Simulation summary

| compound | space group | system | functional | remark | result | measured |
|---|---|---|---|---|---|---|
| GaAlAs2 | P3m1 | - | DFT (PBEsol) | - | calculated energy band gap 0.8 eV | - |
| Li2CdFeO3 | P4_2/mnm | - | PBE+U | - | volume per atom 12 Å3/atom | - |
| CdF2 | - | 2D sheet | DFT (PBE) | - | effective mass of electrons 0.56 mₑ | - |
| Mo6LiS8 | R-3 | - | DFT-LDA | - | ΔE_f -1.0 eV per atom | - |
| Cu2Sb-type Fe2As | - | - | DFT (PBE) | - | lattice parameter a 3.670 Å; unit-cell parameter c 5.784 Å; calculated density 7.955 g/cc; avg. NN distance r_NN 2.404 Å; minimum first-shell coordination distance d_min of As 2.393 Å; longest As bond length in the first coordination shell 2.611 Å | a = 3.627, c = 5.973 Å (Cu2Sb type) |
| LaYAl2O6 | I-42m | - | AM05 | - | calculated energy band gap 3.6 eV | - |
| LaY | R-3m | - | DFT (PBEsol) | - | ΔE_f 0.0 eV per atom | - |
| ordered W0.75Mo0.25S2 | Pmm2 | under biaxial strain of -2.4% in the (010) plane | PBE+D3(BJ) | - | lattice parameter a 3.076 Å; unit cell dimension b 12.21 Å; unit-cell parameter c 5.329 Å; calculated density 7.500 g/cc; avg. NN distance r_NN 2.391 Å; minimum first-shell coordination distance d_min of Mo 2.387 Å | - |
| CrTiCN | P4/mmm | under uniaxial strain of -3% in the [100] direction | DFT-LDA | not the ground state | unit-cell parameter c 4.062 Å; calculated density 6.044 g/cc; avg. NN distance r_NN 2.031 Å; minimum first-shell coordination distance d_min of C 2.031 Å; longest C bond length in the first coordination shell 2.064 Å; average strain perpendicular to the loading direction 0.778 % | - |
| AuAlCl4 | C2/m | - | PET-OMAD-S+D3(BJ) (machine-learned potential) | - | volume per atom 21 Å3/atom | - |
| Bi2S3 | - | 2D sheet, lattice parameters set to Bi2Se3 values | WC | - | IP 6.5 eV | - |
| Y2InN3 | P-3m1 | on the lattice of Sc2InN3 | DFT (PBEsol) | - | elastic tensor component C33 481.9 GPa; elastic tensor component C44 166.4 GPa; Poisson's ratio (Voigt–Reuss–Hill average) 0.301; speed of sound (longitudinal, polycrystalline) 8.220 km/s; polycrystalline shear wave velocity 4.385 km/s; θ_D^el 644.1 K | - |